Calculated properties

| formula | case | method | remark | q (stable for all E_F in the bixbyite In₂O₃ gap) [e] |
|---|---|---|---|---|
| Hf on In's site with added H near the interface of amorphous Al2O3 on bixbyite In2O3(001) | 3.7 Å into the bixbyite In2O3 from interface 1 | HISS | one site in one model; shallow levels aren't counted | 2 |